Simulation summary

CrSe3Sn(001) surface (P21/m), Se termination above Se and Sn
functional: r2SCAN+rVV10
surface energy: 0.16 J/m2

Ca3Ga2P4(100) surface (C2/c), half a layer of Ca termination above P
functional: r2SCAN
surface energy: 0.73 J/m2

B2LaRh3(0001) surface (P6/mmm), half a layer of Rh termination above LaB2
functional: r2SCAN
surface energy: 1.65 J/m2

Bi2Er6Mn(10-10) surface (P-62m), Er termination above Bi
functional: r2SCAN+rVV10
surface energy: 1.08 J/m2

AsIn4P3(100) surface (P-43m), half a layer of P termination above 2 In
functional: r2SCAN+rVV10
surface energy: 1.02 J/m2

Hf2InN(10-11) surface (P63/mmc), half a layer of N termination above In
functional: r2SCAN
surface energy: 1.60 J/m2

CrN2Sc(10-11) surface (R-3m), half a layer of Cr termination above N
functional: r2SCAN
surface energy: 2.55 J/m2

KO3V(100) surface (Pbcm), K termination above O
functional: r2SCAN
surface energy: 0.45 J/m2

Ba3Ge5(111) surface (Cmcm), Ba termination above Ba and BaGe2
functional: r2SCAN
surface energy: 0.54 J/m2

IrMg6(110) surface (Cmcm), Mg termination above 2 Mg
functional: r2SCAN
surface energy: 0.95 J/m2

Co3CdN (Pm-3m), (110) surface, ending in half a plane of Co over CoCdN
functional: r2SCAN
surface energy: 1.72 J/m2

Co3V(110) surface (Pm-3m), half a layer of Co termination above VCo
functional: r2SCAN
surface energy: 2.92 J/m2